DFT results

According to HSE06 hybrid DFT, copper at the gold position in trigonal PtAuGa2 (P-3m1) (1-in-9 replacement) has an energy of substitution of 0.48 eV. According to SevenNet-0 (machine-learned potential), Ga substituting for Sn in UPt2Sn (P63/mmc) (1 in 8) has an energy of substitution of -0.90 eV. According to r2SCAN meta-GGA, Pd substituting for Cu (site 3 of 4) in MgY3Cu8 (Cm) (1 in 24) has an energy of substitution of -1.12 eV. At the optB88-vdW level, bismuth at the selenium position (next to 1 Pt and 2 Sn) in monoclinic Sn2PtSe6 (C2/m) (1-in-18 replacement) (remark: doubtful: it includes the strain energy of another functional's geometry) shows an energy of substitution of 1.13 eV. According to vdW-DF-cx, bismuth at the sulfur position (site 2 of 3) in monoclinic TiS3 (P21/m) (1-in-24 replacement) (remark: doubtful: it includes the strain energy of another functional's geometry) has an energy of substitution of 1.85 eV. At the DFT (PBEsol) level, vanadium at the titanium position in trigonal Nb3TiC2Ge2 (P3m1) (1-in-4 replacement) shows an energy of substitution of 0.79 eV. According to mBEEF, Al substituting for B (site 1 of 3) in YB4 (P4/mbm) (1 in 32) (remark: doubtful: it includes the strain energy of another functional's geometry) has an energy of substitution of 5.00 eV. At the r2SCAN meta-GGA level, nitrogen at the carbon position (next to 2 Hf, 1 Mo and 3 Zr) in triclinic HfZr2MoC4 (P-1) (1-in-16 replacement) shows an energy of substitution of -1.86 eV. According to WC, zirconium at the titanium position in monoclinic TiAl7 (P2/m) (1-in-4 replacement) (remark: doubtful: it includes the strain energy of another functional's geometry) has an energy of substitution of -0.05 eV. According to HSE06 hybrid DFT, molybdenum at the nickel position in δ-Al3Ni2 (1-in-12 replacement) has an energy of substitution of 3.37 eV. At the SCAN+rVV10 level, bromine at the chlorine position (site 2 of 2) in rhombohedral SrTl2SnCl6 (R3) (1-in-18 replacement) (remark: doubtful: it includes the strain energy of another functional's geometry) shows an energy of substitution of 0.32 eV. According to r²SCAN+D3(BJ)-ATM, phosphorus at the tellurium position (next to 2 V and 1 Zr) in a sheet of ZrV2Te6 (1-in-18 replacement) (remark: doubtful: it includes the strain energy of another functional's geometry) has an energy of substitution of 0.73 eV. According to r2SCAN meta-GGA, lead at the indium position (next to 2 As and 2 P) in orthorhombic InGa3P2As2 (Pmm2) (1-in-4 replacement) has an energy of substitution of 1.76 eV. According to SevenNet-0 (machine-learned potential), gallium at the platinum position in FeSi-type PtAl (1-in-16 replacement) has an energy of substitution of 1.91 eV. According to HSE06 hybrid DFT, phosphorus at the oxygen position (site 1 of 3) in monoclinic BiBO3 (P21/c) (1-in-24 replacement) has an energy of substitution of 5.87 eV. At the DFT-LDA level, zirconium at the vanadium position in cubic Nb2VMo (F-43m) (1-in-8 replacement) (remark: doubtful: it includes the strain energy of another functional's geometry) shows an energy of substitution of 0.37 eV. At the DFT (PBEsol) level, Ru substituting for Co in TiCo2Al5 (I4/mmm) (1 in 8) shows an energy of substitution of 0.14 eV. At the rVV10 level, antimony at the tantalum position in 1T-TaS2 (1-in-9 replacement) shows an energy of substitution of 2.77 eV. At the r2SCAN meta-GGA level, silicon at the germanium position (8-fold site) in orthorhombic Y2Pt4InGe3 (C222) (1-in-9 replacement) shows an energy of substitution of -0.17 eV. According to PET-OMAD-S (machine-learned potential), sulfur at the selenium position (site 2 of 10) in a sheet of Hf3ZrTiSe10 (1-in-20 replacement) has an energy of substitution of -0.41 eV. At the r²SCAN+rVV10 level, carbon at the boron position in tetragonal YMn2B2 (I4/mmm) (1-in-10 replacement) shows an energy of substitution of 0.17 eV. According to PET-OMat-S+D3(BJ) (machine-learned potential), lead at the lutetium position (7-fold site) in orthorhombic Lu3TaO7 (C2221) (1-in-12 replacement) has an energy of substitution of 7.47 eV. At the PBEsol+D3 level, Ge substituting for Ga in chalcopyrite CuGaTe2 (I-42d) (1 in 8) (remark: doubtful: it includes the strain energy of another functional's geometry) shows an energy of substitution of 1.22 eV. According to DFT (PBEsol), cobalt at the gallium position in GaP (1-in-27 replacement) (remark: doubtful) has an energy of substitution of 1.33 eV.